We ran DFT (PBE) on YBiSe₃ (space group #160) and found that its D_calc is 5.76 g/cc, its signed distance to the hull of all other phases (positive above) is 34 meV atom⁻¹ and its cohesion energy is 4.04 eV/atom.
We ran r2SCAN+U on Mn₂(SO₃)(OH)₂ (space group #62) and found that its D_calc is 3.40 g/cc and its signed distance to the hull of all other phases (positive above) is 52 meV atom⁻¹.
We ran r2SCAN+rVV10 on Ag₂Fe₃Cl₁₃ (space group #1) and found that its D_calc is 2.95 g/cc, its signed distance to the hull of all other phases (positive above) is 40 meV atom⁻¹ and its cohesion energy is 3.04 eV/atom.
We ran r2SCAN+rVV10 on LiCdPS4 (space group I-4) and found that its volume per atom is 23.0 A^3/atom.
When AuIn₂ (space group #166) is calculated with DFT (r2SCAN), the signed spin polarisation of the current (majority +, minority −) is 0.0 %.
We ran r2SCAN linear response, Monte Carlo on SmFeN₂ (space group #123) and found that its T_N (linear response) is 546 K.
We ran DFT (r2SCAN) on RbRaBr₃ (space group #62) and found that its total magnetic moment per atom is 0.00 μ_B/atom.
We ran HSEsol on NaAu₃Te₂ (space group #164) and found that its total magnetic moment per atom is 0.00 μ_B/atom.